When an F atom (in C4F6; bonded to C, and to Ti of the surface; F-C 1.38 Å, F-surface Ti 2.46 Å) of reacted hexafluorobutadiene (rearranged) on clean anatase TiO2(101) (coverage 0.86 per nm²) is calculated with r2SCAN ΔSCF on r2SCAN+rVV10 geometries (remark: its lab check passed, but had no case like this; other products may be lower), the F 1s core ionization energy (relative to the vacuum level of the surface with no adsorbate, calibrated using one experimental peak) is 693.43 eV.
We ran HSE06 ΔSCF on r2SCAN+rVV10 geometries on a surface F atom (bonded to Hf; accepting an H bond from O; 1.7 Å below the adsorbate-free surface's top heavy atom) beside intact adsorbed H2O2 on amorphous HfO2 surface at a coverage of 6.7 F atoms per nm² (coverage 0.84 per nm²) (remark: its lab check passed, but had no case like this; one small patch, and a learned potential made the glass; the surface is metastable, as it has a lower form; a bond of the surface opens) and found that its F 1s core ionization energy (relative to the vacuum level of the surface with no adsorbate, calibrated using one experimental peak) is 690.94 eV.
When a surface F atom (bonded to Al, and to Mg of the adsorbate; 0.2 Å above the adsorbate-free surface's top heavy atom; one of 2 alike) beside intact adsorbed MgCp2 on amorphous Al2O3 surface at a coverage of 7.2 F atoms per nm² (coverage 0.90 per nm²) is calculated with PBEsol ΔSCF on r2SCAN+rVV10 geometries (remark: its lab check passed, but had no case like this; one small patch, and a learned potential made the glass; the surface is metastable, as it has a lower form; partly dissociated, with a bond stretched by over 18%; a bond of the surface opens), the F 1s core ionization energy (relative to the vacuum level of the surface with no adsorbate, calibrated using one experimental peak) is 692.85 eV.
When a surface F atom (bonded to Si of the adsorbate; 0.2 Å below the adsorbate-free surface's top heavy atom) beside reacted SiH3(NMe2) (split into C2H8FNSi (with F from the slab, with no bond to the surface) and H (on Si)) on F–Si(100)(2×1) with one Si–F bond per dimer atom (coverage 0.85 per nm²) is calculated with r2SCAN ΔSCF on r2SCAN+rVV10 geometries (remark: its lab check passed, but had no case like this; other products may be lower), the F 1s core ionization energy (relative to the vacuum level of the surface with no adsorbate, calibrated using one experimental peak) is 691.61 eV.
When a surface F atom (bonded to Al, and to Mo of the adsorbate; level with the adsorbate-free surface's top heavy atom; one of 2 alike) beside intact adsorbed MoO2Cl2 on AlN(10-10), with one F on each top Al and one H on each top N (coverage 1.08 per nm²) is calculated with PBEsol ΔSCF on r2SCAN+rVV10 geometries (remark: its lab check passed, but had no case like this), the F 1s core ionization energy (relative to the vacuum level of the surface with no adsorbate, calibrated using one experimental peak) is 691.84 eV.
When an F atom (bonded to 3 Zn of the surface) of reacted HF (split into F (on Zn) and H (on O)) on fluorinated wurtzite ZnO(10-10), with 11.9 F per nm² (coverage 0.75 per nm²) is calculated with r2SCAN ΔSCF on r2SCAN+rVV10 geometries (remark: its lab check passed, but had no case like this; the surface is metastable, as it has a lower form; other products may be lower), the F 1s core ionization energy (relative to the vacuum level of the surface with no adsorbate, calibrated using one experimental peak) is 691.53 eV.